Formula & Space group & System & Theory & Remark & Result \\
\hline
reaction Ru(dmpd)2* + H* → Ru(dmpd)* + Hdmpd* on Ru(10-15) & - & Hdmpd: 2,4-dimethyl-1,3-pentadiene, dmpd: 2,4-dimethylpentadienyl & harmonic transition-state theory on optB88-vdW//rev-vdW-DF2 & the same calculation in rev-vdW-DF2 missed its lab check on barriers; only an estimate, as no saddle converged & log10 of the forward reaction rate per site in s⁻¹ at unit coverages and 200 °C -2.2; log10 of the forward reaction rate per site in s⁻¹ at unit coverages and 300 °C 0.5; log10 of the forward reaction rate per site in s⁻¹ at unit coverages and 400 °C 2.5; log10(k$_{rev}$/s⁻¹) at 300 °C, per site at unit coverages -14.9 \\
monoclinic HfO$_{2}$ & - & Sn atom occupying a Hf lattice site ($\mathrm{Sn_{Hf}}$), spin-polarized, total moment 1 μB at charge state -1 and 0 μB at charge state -2 & r²SCAN & one charge is never the lowest (negative U); such barriers missed their lab check, and real ones can be far lower & ΔE$_{b}$ for electron capture, q = -1 (classical, from potential energy curves along the configuration coordinate) 0.00 eV; Marcus barrier for conduction-band electron capture by the -1 charge state 0.00 eV \\
cleavage of the Sn–O bond by HCl in water for the Sn(OH)$_{3}$-OSn(OH)$_{3}$ cluster model of SnO$_{2}$ & - & route starting with metal binding of the new group, in 1 M pre-associated etchant with 3 extra explicit solvent waters & ωB97M-V/C-PCM//B3LYP-D4 & this method missed its lab check; the metal has fewer neighbors than in many solids, so may react far more easily than its film; the metal may hold too few waters; ωB97M-V's barriers on metals are below measured ones; forms with a further bridge, which can be much lower, were left out & Gibbs free energy barrier at 25 °C (largest rise from the reactants or any preceding minimum) 42.6 kJ mol⁻¹; log10 of the pseudo-first-order Eyring rate constant per bond in s⁻¹ at 25 °C and 1 mol/L preassociated etchant 5.3 \\
etch reaction of Si(OH)$_{3}$-SiH$_{3}$ with NH$_{4}$⁺/F⁻ (silicon cluster model, Si-Si bond breaking, aqueous) & - & associative route in 1 M pre-associated etchant with 3 extra explicit solvent waters & ωB97M-V/SMD//B3LYP-D4 & this method missed its lab check & gas-phase electronic term ΔE‡_gas of the Gibbs energy of activation at 25 °C -31.5 kJ mol⁻¹; continuum solvation term of the activation Gibbs energy ΔG‡ at 25 °C 21.0 kJ mol⁻¹; ZPE correction to the activation free energy at 25 °C 7.8 kJ mol⁻¹; thermal enthalpy component of the free energy barrier at 25 °C -0.3 kJ mol⁻¹; entropy correction (-TΔS) to the Gibbs activation energy at 25 °C 54.7 kJ mol⁻¹ \\
La-substituted polar orthorhombic ZrO$_{2}$ with La on 12.5% of cation sites and 3.12% of the O sites vacant to compensate it & - & (001) film, in-plane biaxial strain +2%, a single quasi-random Zr$_{28}$La$_{4}$O$_{62}$ configuration & r²SCAN & not checked against measurements; the polar phase is strongly distorted & cell parameter a 5.401 Å; unit-cell parameter b 5.253 Å; cell length c 5.152 Å \\
bare Co(0001) & - & surface Co atom (bonded to 9 Co, and to Hf of the adsorbate; 0.1 Å below the adsorbate-free surface's top heavy atom) beside the adsorbed product of the step HfCl4 → HfCl3* + Cl*, coverage 1.19 per nm² & PBEsol ΔSCF on r2SCAN+rVV10 geometries & its lab check passed, but had no case like this; the product may have lower forms; about the mean of a spin-split line & cobalt 2p3/2 core-electron binding energy shift (ΔCEBE) from the same level in the substrate 0.05 eV \\
titanium silicide (TiSi$_{2}$) & Fddd, #70 & Ga diffusion by exchange with a vacancy, substitutional on the Si site, paired with a Si vacancy, a < b < c setting, chemical potentials limited by the elemental phases or spontaneous vacancy formation, competing compounds neglected & r²SCAN & this method missed its lab check; diffusion in real samples may be far faster & Q with thermal equilibrium vacancies (Ti-rich limit) 2.19 eV; Q with thermal equilibrium vacancies (Si-rich limit) 2.98 eV \\
wurtzite Al0.83Sc0.17N with Gd on 12.5% of the cation sites & - & stress-free, one quasi-random Al34Sc8Gd6N48 cell, single domain & DFT-LDA & not checked against measurements & piezoelectric coefficient e$_{33}$ 2.40 C/m²; piezoelectric coefficient e$_{31}$ -0.77 C/m²; piezoelectric coefficient e$_{15}$ -0.34 C/m²; e$_{31}$,eff of a substrate-clamped thin film -2.18 C/m² \\
4H-SiC(0001), with one OH on each top Si atom & - & MoCl5 adsorbed, 0.98 nm² cell, gas at 10 Pa & transition-state theory on rev-vdW-DF2//r2SCAN+rVV10 & not checked against measurements; on the hexagonally stacked one of this polytype's two terraces & log10 of the equilibrium site occupancy (fraction of sites) by the intact molecule at 250 °C, neglecting reactions -10.0 \\
substitutional Hf at the Si site 2.5 Å below the Ni/Si-terminated NiSi(111) surface & - & indices refer to a cell with b < a < c & BEEF-vdW on rescaled rev-vdW-DF2 geometries & the same calculation in rev-vdW-DF2 missed its lab check on pure metals & substitution energy E$_{sub}$ (Hf on the Si site, elemental solid reference states) 0.08 eV; energy change on moving the impurity to this site from an equivalent site 4.9 Å below the surface -0.35 eV \\
reaction of adsorbed AlH(CH$_{3}$)$_{2}$ with adsorbed TiCl$_{4}$ to give adsorbed AlH(CH$_{3}$)$_{2}$Cl and adsorbed TiCl$_{3}$ on Al-terminated γ-TiAl(110) & - & - & harmonic transition-state theory on rev-vdW-DF2 & this method missed its lab check on barriers; a bond is so stretched that an adsorbate may be little more than its pieces & log10(k$_{rev}$/s⁻¹) at 300 °C, per site at unit coverages 8.4 \\
amorphous InGaZnO4 of low density (4.75 g/cm³) & - & O atom (bonded to 1 In, 1 Ga and 1 Zn; to 2 Ga and 1 Zn without the defect; 2.97 Å from the defect) at interstitial H (charge -1; as a hydroxyl; nearest metals Ga at 2.4 Å, Zn at 2.6 Å, In at 2.6 Å, Ga at 3.0 Å and Ga at 3.1 Å) & r²SCAN & not checked against measurements; a learned potential made the glass; metals trap two of the electrons, and in HSE06 such forms are almost never as stable as charge +1; includes a lasting rearrangement of the glass; without the cell's charged background, about 0.2 eV higher per unit of positive charge; with the core hole its sign may differ & initial-state O 1s core-level binding energy shift relative to the O average in the defect-free film -0.48 eV; initial-state contribution to the O 1s binding energy shift, referenced to the same atom with no defect present -0.63 eV \\
wurtzite AlN doped with 16.7% La on the cation sites & - & (0001) film, in-plane biaxial strain -2%, a single quasi-random Al$_{40}$La$_{8}$N$_{48}$ configuration & GGA-PBEsol & not checked against measurements & cell parameter a 3.185 Å; cell length c 5.262 Å \\
polar orthorhombic (Pca21) Hf0.5Zr0.5O2 with Gd on 6.25% of the cation sites and compensating vacancies on 1.56% of the O sites & - & (001) film at +2% biaxial strain, one quasi-random Hf15Zr15Gd2O63 cell, single domain, axis 1 the long one and 3 along the polarization as counted from fluorite & GGA-PBEsol & not checked against measurements & elastic constant C$_{11}$ 247 GPa; elastic constant C$_{22}$ 340 GPa; elastic constant C$_{33}$ 329 GPa; elastic constant C$_{23}$ 105 GPa; elastic constant C$_{13}$ 77 GPa; elastic constant C$_{12}$ 80 GPa \\
a-In–Ga–Zn–O with cation ratio In:Ga:Zn = 1:3:2 & - & In atom (neighbours O at 2.08, 2.09, 2.13, 2.24 and 2.27 Å; nearest metal Ga at 2.99 Å; 2.59 Å from the defect) at an O vacancy (charge +1; the missing O was bonded to 3 In and 1 Ga; nearest metals Ga at 1.8 Å, In at 2.4 Å, In at 2.5 Å, In at 2.6 Å and Zn at 3.0 Å) & r²SCAN & a learned potential made the glass; this form is never the stable one in HSE06 & atomic s spin population ρ$_{s}$ in the PAW sphere 0.004 electrons; atomic p spin population (PAW sphere) 0.000 electrons; d-orbital spin population in the atom's PAW sphere 0.001 electrons \\
amorphous Ga-Zn oxide (Ga:Zn = 1:1) & - & Zn atom (bonded to 4 O; 3.39 Å from the defect) at an O vacancy holding one H (charge -1; as H on metal; the missing O was bonded to 3 Ga; nearest metals Ga at 1.8 Å, Ga at 1.9 Å, Ga at 2.3 Å, Zn at 3.1 Å and Zn at 3.2 Å) & r²SCAN & not checked against measurements; a learned potential made the glass; metals trap two of the electrons, and in HSE06 such forms are almost never as stable as charge +1; without the cell's charged background, about 0.2 eV higher per unit of positive charge; with the core hole its sign may differ & initial-state Zn 1s core-level binding energy shift relative to the Zn average in the defect-free film -0.22 eV; initial-state contribution to the Zn 1s binding energy shift, referenced to the same atom with no defect present -0.16 eV \\
(0001) face of wurtzite-structure ZnO after hydroxylation, carrying 5.6 OH bridges per nm² & - & surface Zn atom (bonded to 4 O; 1.2 Å below the adsorbate-free surface's top heavy atom; one of 2 alike) beside the adsorbed product of the step OH* + aniline → NHPh* + H2O, adsorbate coverage of 0.92 per nm² & r2SCAN on r2SCAN+rVV10 geometries & the slab has an unscreened polarization field; the product may have lower forms & Zn Bader charge (ground state) 1.29 e; Bader atomic charge q(Zn) in the core-hole final state, hole charge counted 1.84 e; initial-state Zn 2p3/2 CLS range over like atoms (max − min) 0.12 eV \\
isolated Ru adatom on W(110) with 25% Cr in the top layer & - & - & RPBE & not checked against measurements; the slab's magnetism may be an artefact; the added element's arrangement is assumed & minimum activation energy for surface diffusion by hopping 0.927 eV \\
Na-Sn compound Na$_{5}$Sn$_{2}$ & R-3m, #166 & geometry optimized at the r²SCAN level & HSE & - & ρλ along the a axis at constant λ 31.1 ×10⁻¹⁶ Ω m²; c-axis ρ₀λ figure of merit in the constant-mean-free-path approximation 49.6 ×10⁻¹⁶ Ω m²; resistivity × mean free path (constant MFP, based on direction-averaged conductivity) 35.6 ×10⁻¹⁶ Ω m² \\
substitutional S on the Si site at the Si-terminated CoSi$_{2}$(111)/Ti(0001) coincidence interface & - & replacing one Si atom 0.9 Å from the interface, one solute per 0.86 nm², 7:12 commensurate surface cells, twist angle 10.9°, in-plane strains of -2.2% and -2.2% in Ti & r²SCAN & not checked against measurements; an idealized interface, with no sites tried inside the Ti; the partner has distorted; the host has moments that may be an artifact; the interface was relaxed in a higher electronic state & segregation energy relative to a substitutional site in bulk CoSi$_{2}$ (negative = favorable segregation) -1.30 eV \\
RuH$_{2}$(PF$_{3}$)$_{2}$ adsorbed on Ru/Si-terminated CsCl-type RuSi(110) & - & - & rev-vdW-DF2 & - & shortest Ru–Si bond length between adsorbate and surface 2.45 Å; minimum Ru(ads)-Ru(surf) bond distance 2.88 Å; shortest H–Ru bond length between adsorbate and surface 1.90 Å; d(Ru–P) in the adsorbate 2.21 Å; longest F–P bond in the adsorbed species 1.59 Å; d(Ru–H) in the adsorbate 1.76 Å \\
otherwise clean Si(001)-2×1 & - & reaction GeH2* → Ge* + H2(g) (elimination from an adsorbed fragment; the group's H leaves with one of its own H atoms) bridging neighbouring atoms of two dimers in one row (Si and Si), 2.36 nm² cell & rev-vdW-DF2//r2SCAN+rVV10 & not checked against measurements; a state with two lone dangling bonds may have a lower, spin-polarized form; includes a rearrangement after desorption & desorption energy of the volatile product -0.58 eV \\
single Co atom on freestanding 1H-WS$_{2}$ monolayer with two adjacent S column vacancies (four S atoms missing) & - & adatom binding site, substrate supercell of 77 atoms & r2SCAN+rVV10 & - & highest occupied eigenvalue aligned to the electrostatic vacuum potential on the atom's side -5.23 eV; LUMO level, with the atom-side vacuum level as zero -4.78 eV \\
MgO & Fm-3m & Be on Mg's site, neutral, Be relaxed off the site & r2SCAN + T-matrix and Boltzmann transport & this method missed its lab check & threshold defect concentration (10% decrease in lattice thermal conductivity κ$_{lat}$, 300 K) 4.3e+19 cm^-3; threshold defect concentration (50% decrease in lattice thermal conductivity κ$_{lat}$, 300 K) 7.8e+20 cm^-3 \\
bare monoclinic ZrO2(-111) & - & ordered monolayer of the carboxylic acid C19H38O2 (R-COOH → RCOO* + H*, R = octadecyl, H* on a surface anion), 4.51 molecules per nm², 2 per cell & rev-vdW-DF2 & this kind of calculation missed its lab check; such changes were mostly too negative & work function shift relative to the uncoated surface, from the vacuum potential step in the absence of band bending -1.33 eV \\
reaction WCl$_{5}$(OH$_{2}$)(g) → WCl$_{4}$(OH$_{2}$)(g) + Cl(g) & - & - & B2GP-PLYP-D3(BJ)//ωB97X-D3(BJ) & not checked against measurements & BDE at 0 K 2.79 eV \\
gas-phase reaction CuCl(py) → CuCl + pyridine & - & py: pyridine & PBE0-D3(BJ) & - & interatomic distance from copper to the nitrogen atom of the leaving ligand in the reactant 1.881 Å; overall Wiberg-Mayer bond order between the leaving ligand and the rest of the complex 0.34; relaxed bond stiffness (inverse compliance) of the bond being cleaved 187 N/m; QTAIM charge of the leaving ligand in the reactant 0.12 e; vertical electronic dissociation energy (unrelaxed fragments) 193 kJ mol⁻¹ \\
gaseous MoCpMe(CO)3 & - & name: tricarbonyl(cyclopentadienyl)(methyl)molybdenum & r2SCAN-D4//ωB97X-D3(BJ) & not checked against measurements & vertical IP 7.79 eV; IP_ad 7.51 eV; adiabatic electron affinity EA_ad (anion undergoes rearrangement) 1.03 eV; vertical detachment energy of the rearranged anion 2.58 eV \\
Si(001)-2x1:Cl & - & reaction SiCl2(g) + Cl* → SiCl3* (insertion in a surface bond) at a surface Ge atom next to Ge, cell cross-section 2.36 nm² parallel to the surface & r2SCAN+rVV10 & not checked against measurements & reactant adsorption energy (negative if bound) -0.32 eV; reaction energy from separated reactants to product -2.05 eV \\
adsorbed CCC on Si-terminated Mo$_{5}$Si$_{3}$(110) & - & - & rev-vdW-DF2 & - & shortest C–Si bond length between adsorbate and surface 1.89 Å; shortest C–Mo bond length between adsorbate and surface 2.09 Å; maximum C-C bond length within the adsorbate 1.38 Å \\
bixbyite In2O3 & Ia-3 & Co on In's site, charge 0, spin 2, on the In site with 6 O at a mean 2.18 Å, about S6 symmetry, nucleus: In with 6 O at 2.13 to 2.23 Å, 3.31 Å from the atom with the most spin, mean of 6 alike & r2SCAN on HSE06 geometries & - & e²Qq/h of ¹¹⁵In 109 MHz; spin-up minus spin-down electron count in the atom's Voronoi cell 0.002 electrons \\
corundum (Al$_{2}$O$_{3}$) & - & H-H pair ($\mathrm{H_{i}}$–$\mathrm{H_{i}}$), charge +2, C1 symmetry, local vibrational mode: the 2nd highest of 6, mainly a stretch of O-H & RPBE at r2SCAN's lattice & rough, as the stretch pulls hard on its neighbours & harmonic vibrational frequency 3100 cm-1 \\